Computed values

Compound & System & Method & Remark & Result \\
\hline
amorphous In-Ga-Zn oxide (In:Ga:Zn = 1:4:1) & O atom (bonded to 1 In and 2 Ga at 1.84 to 2.39 Å), defect-free, quenched sample 3 & LAK on r2SCAN geometries & such values missed their lab check; a learned potential made the glass & ¹⁷O QCC (C_Q) -4.86 MHz \\
amorphous In-Ga oxide (In:Ga = 1:2) & O atom (bonded to 1 In and 2 Ga at 1.84 to 2.22 Å), defect-free, quenched sample 6 & LAK on r2SCAN geometries & such values missed their lab check; a learned potential made the glass & ¹⁷O QCC (C_Q) 4.30 MHz \\
amorphous In-Ga oxide (In:Ga = 2:1) & O atom (bonded to 3 In at 2.06 to 2.12 Å), defect-free, quenched sample 7 & LAK on r2SCAN geometries & such values missed their lab check; a learned potential made the glass & ¹⁷O QCC (C_Q) 5.23 MHz \\
amorphous mixed oxide of indium, gallium and zinc in the atomic proportions 3:2:1 & O atom (bonded to 2 In and 1 Ga; 2.80 Å from the defect) at an O vacancy holding one H (charge +1; as H on metal; the missing O was bonded to 2 In, 1 Ga and 1 Zn; nearest metals Ga at 1.9 Å, Zn at 2.1 Å, In at 2.3 Å, In at 2.7 Å and In at 3.2 Å) & r²SCAN & such values missed their lab check; a learned potential made the glass & ¹⁷O QCC (C_Q) 3.31 MHz; asymmetry parameter η of the electric field gradient tensor 0.68 \\
amorphous mixed oxide of indium, gallium and zinc in the atomic proportions 5:1:6 & O atom (bonded to 3 In; 3.99 Å from the defect) at interstitial H (charge -1; as a hydroxyl; nearest metals Zn at 2.2 Å, Zn at 2.4 Å, In at 2.5 Å, Zn at 2.7 Å and In at 2.7 Å) & LAK on r2SCAN geometries & such values missed their lab check; a learned potential made the glass; it may ionize in a larger cell; metals trap two of the electrons, and in HSE06 such forms are almost never as stable as charge +1 & ¹⁷O QCC (C_Q) 4.85 MHz \\
Ga-Zn-O in the amorphous phase (Ga:Zn at. ratio 1:2) & O atom (bonded to 2 Ga and 1 Zn; 3.97 Å from the defect) at an O vacancy (charge 0; the missing O was bonded to 1 Ga and 2 Zn; nearest metals Ga at 1.5 Å, Zn at 1.5 Å, Zn at 2.1 Å, Ga at 3.2 Å and Zn at 3.4 Å) & LAK on r2SCAN geometries & such values missed their lab check; a learned potential made the glass & ¹⁷O QCC (C_Q) 4.56 MHz \\
In-Zn-O in the amorphous phase (In:Zn at. ratio 1:2) & O atom (neighbours Zn at 1.88 Å (which has 4 O), Zn at 2.04 Å (4 O), In at 2.24 Å (6 O), In at 2.30 Å (5 O); 2.37 Å from the defect) at interstitial H (charge -1; as H on metal; nearest metals Zn at 1.6 Å, In at 1.8 Å, Zn at 2.4 Å, Zn at 2.9 Å and Zn at 3.1 Å) & HSE06 on r2SCAN geometries & such values missed their lab check; a learned potential made the glass; usually not the lowest form at this charge & ¹⁷O QCC (C_Q) 3.64 MHz; asymmetry parameter η of the electric field gradient tensor 0.49 \\
In-Ga-O in the amorphous phase (In:Ga at. ratio 1:1) & O atom (bonded to 1 In and 2 Ga; 3.98 Å from the defect) at interstitial H (charge +1; as a hydroxyl; nearest metals Ga at 2.5 Å, In at 2.6 Å, In at 2.9 Å, Ga at 3.1 Å and Ga at 3.2 Å) & LAK on r2SCAN geometries & such values missed their lab check; a learned potential made the glass & ¹⁷O QCC (C_Q) 6.26 MHz \\
amorphous In-Ga-Zn oxide (In:Ga:Zn = 1:3:6) & O atom (bonded to 1 Ga and 2 Zn; to 1 Ga and 3 Zn without the defect; 2.73 Å from the defect) at an O vacancy (charge 0; the missing O was bonded to 1 Ga and 3 Zn; nearest metals Ga at 1.6 Å, Zn at 1.7 Å, Zn at 1.8 Å, Zn at 2.7 Å and Zn at 3.0 Å) & HSE06 on r2SCAN geometries & such values missed their lab check; a learned potential made the glass & ¹⁷O QCC (C_Q) 3.37 MHz \\
a-InGaZnO$_{4}$ obtained at a quenching rate of 3 K ps⁻¹ & O atom (bonded to 2 In and 1 Zn; 3.33 Å from the defect) at an O vacancy (charge +2; the missing O was bonded to 2 In, 1 Ga and 1 Zn; nearest metals Zn at 2.3 Å, Ga at 2.3 Å, In at 2.4 Å, In at 2.4 Å and Zn at 3.7 Å) & HSE06 on r2SCAN geometries & such values missed their lab check; a learned potential made the glass & ¹⁷O QCC (C_Q) 4.09 MHz \\
In-Zn-O in the amorphous phase (In:Zn at. ratio 5:1) & O atom (bonded to 4 In at 2.08 to 2.37 Å), defect-free, melt-quenched sample 4 & r2SCAN with semicore states & such values missed their lab check; a learned potential made the glass & ¹⁷O QCC (C_Q) 3.30 MHz \\
In-Zn-O in the amorphous phase (In:Zn at. ratio 1:5) & O atom (bonded to 1 In and 3 Zn; 3.66 Å from the defect) at interstitial H (charge -1; as a hydroxyl; nearest metals Zn at 2.3 Å, Zn at 2.5 Å, Zn at 2.5 Å, Zn at 2.5 Å and In at 2.8 Å) & HSE06 on r2SCAN geometries & such values missed their lab check; a learned potential made the glass; it may ionize in a larger cell; metals trap two of the electrons, and in HSE06 such forms are almost never as stable as charge +1; includes a lasting rearrangement of the glass & ¹⁷O QCC (C_Q) -2.73 MHz \\
amorphous mixed oxide of indium, gallium and zinc in the atomic proportions 1:3:2 & O atom (bonded to 2 In and 2 Ga; 3.28 Å from the defect) at an O vacancy (charge 0; the missing O was bonded to 1 In and 2 Ga; nearest metals Ga at 1.6 Å, Ga at 1.8 Å, In at 2.5 Å, Ga at 3.0 Å and Zn at 3.2 Å) & r²SCAN & such values missed their lab check; a learned potential made the glass & ¹⁷O QCC (C_Q) 3.32 MHz; asymmetry parameter η of the electric field gradient tensor 0.69 \\
amorphous mixed oxide of indium, gallium and zinc in the atomic proportions 5:1:3 & O atom (bonded to 2 In and 2 Zn at 1.99 to 2.28 Å), defect-free, melt-quenched sample 5 & LAK on r2SCAN geometries & such values missed their lab check; a learned potential made the glass & ¹⁷O QCC (C_Q) -1.53 MHz \\
amorphous In$_{2}$O$_{3}$ & O atom (bonded to 3 In; 3.70 Å from the defect) at an O vacancy holding one H (charge +1; as H on metal; the missing O was bonded to 4 In; nearest metals In at 2.3 Å, In at 2.4 Å, In at 2.5 Å, In at 2.6 Å and In at 3.5 Å) & LAK on r2SCAN geometries & such values missed their lab check; a learned potential made the glass & ¹⁷O QCC (C_Q) 4.38 MHz \\
amorphous mixed oxide of indium, gallium and zinc in the atomic proportions 2:1:3 & O atom (bonded to 4 In; 3.83 Å from the defect) at an O vacancy holding two H (charge +2; as one H on metal and a hydroxyl; the missing O was bonded to 3 In and 1 Zn; nearest metals In at 2.0 Å, Zn at 2.3 Å, In at 2.4 Å, In at 2.8 Å and Zn at 2.8 Å) & LAK on r2SCAN geometries & such values missed their lab check; a learned potential made the glass & ¹⁷O QCC (C_Q) -2.40 MHz \\
amorphous In-Ga-Zn oxide (In:Ga:Zn = 2:3:1) & O atom (bonded to 1 In, 1 Ga and 1 Zn; 2.83 Å from the defect) at interstitial H (charge -1; as H on metal; nearest metals Ga at 1.7 Å, Zn at 1.7 Å, Ga at 2.5 Å, In at 3.5 Å and In at 3.6 Å) & HSE06 on r2SCAN geometries & such values missed their lab check; a learned potential made the glass; usually not the lowest form at this charge; includes a lasting rearrangement of the glass & ¹⁷O QCC (C_Q) -6.14 MHz \\
amorphous Ga-Zn oxide (Ga:Zn = 1:1) & O atom (bonded to 2 Ga and 1 Zn; to 2 Ga and 2 Zn without the defect; 3.32 Å from the defect) at interstitial H (charge -1; as H on metal; nearest metals Zn at 1.7 Å, Zn at 1.7 Å, Ga at 3.1 Å, Ga at 3.2 Å and Ga at 3.4 Å) & LAK on r2SCAN geometries & such values missed their lab check; a learned potential made the glass; usually not the lowest form at this charge & ¹⁷O QCC (C_Q) 3.35 MHz \\
In-Zn-O in the amorphous phase (In:Zn at. ratio 2:1) & O atom (bonded to 3 In and 1 Zn at 1.98 to 2.34 Å), defect-free, melt-quenched sample 3 & r2SCAN with semicore states & such values missed their lab check; a learned potential made the glass & ¹⁷O QCC (C_Q) -1.90 MHz \\
amorphous Ga-Zn oxide (Ga:Zn = 2:1) & O atom (bonded to 3 Ga; to 3 Ga and 1 Zn without the defect; 3.39 Å from the defect) at interstitial H (charge +1; as a hydroxyl; nearest metals Ga at 2.4 Å, Ga at 2.4 Å, Ga at 2.6 Å, Ga at 2.9 Å and Ga at 2.9 Å) & r²SCAN & such values missed their lab check; a learned potential made the glass; includes a lasting rearrangement of the glass & ¹⁷O QCC (C_Q) 4.68 MHz; asymmetry parameter η of the electric field gradient tensor 0.55 \\
Ga-Zn-O in the amorphous phase (Ga:Zn at. ratio 5:1) & O atom (bonded to 2 Ga and 1 Zn; 2.91 Å from the defect) at an O vacancy (charge +2; the missing O was bonded to 2 Ga and 1 Zn; nearest metals Zn at 2.2 Å, Ga at 2.4 Å, Ga at 2.9 Å, Zn at 3.3 Å and Ga at 3.3 Å) & HSE06 on r2SCAN geometries & such values missed their lab check; a learned potential made the glass; includes a lasting rearrangement of the glass & ¹⁷O QCC (C_Q) 5.76 MHz \\
amorphous mixed oxide of indium, gallium and zinc in the atomic proportions 4:1:1 & O atom (bonded to 1 In, 1 Ga and 2 Zn; 3.09 Å from the defect) at an O vacancy (charge 0; the missing O was bonded to 2 In, 1 Ga and 1 Zn; nearest metals Zn at 1.7 Å, Ga at 1.7 Å, In at 2.4 Å, In at 2.4 Å and Ga at 3.3 Å) & HSE06 on r2SCAN geometries & such values missed their lab check; a learned potential made the glass & ¹⁷O QCC (C_Q) 2.98 MHz \\
amorphous Ga$_{2}$O$_{3}$ & O atom (bonded to 3 Ga; 2.23 Å from the defect) at interstitial H (charge -1; as H on metal; nearest metals Ga at 1.7 Å, Ga at 1.8 Å, Ga at 2.6 Å, Ga at 2.9 Å and Ga at 3.2 Å) & r²SCAN & such values missed their lab check; a learned potential made the glass; usually not the lowest form at this charge & ¹⁷O QCC (C_Q) 5.08 MHz; asymmetry parameter η of the electric field gradient tensor 0.04 \\
amorphous mixed oxide of indium, gallium and zinc in the atomic proportions 3:1:1 & O atom (bonded to 1 In and 3 Zn; 2.96 Å from the defect) at an O vacancy with one H 3.6 Å away (charge -1; as H on metal; the missing O was bonded to 2 In and 1 Zn; the metals nearest to the vacant site are In at 1.6 Å, In at 2.1 Å, In at 2.2 Å, Zn at 2.6 Å and Zn at 3.1 Å) & LAK on r2SCAN geometries & such values missed their lab check; a learned potential made the glass; it may ionize in a larger cell; metals trap two of the electrons, and in HSE06 such forms are almost never as stable as charge +1 & ¹⁷O QCC (C_Q) -3.29 MHz \\